DFT results

K2PbNiO4 (C2) / r2SCAN+U shifted to the HSE06 gap / theoretical offset of the absorption onset above the band gap 0.16 eV / energy at which direct absorption first reaches 10 per micrometre 2.86 eV / α_dir(589 nm) 3.0 per μm / ideal solar cell efficiency for a 0.5 μm thick absorber with direct absorption only 22.0 %
MnSnMoO6 (P42nm) / r2SCAN+U shifted to the HSE06 gap / theoretical offset of the absorption onset above the band gap 0.14 eV / energy at which direct absorption first reaches 10 per micrometre 2.17 eV / α_dir(589 nm) 6.6 per μm / ideal solar cell efficiency for a 0.5 μm thick absorber with direct absorption only 24.1 %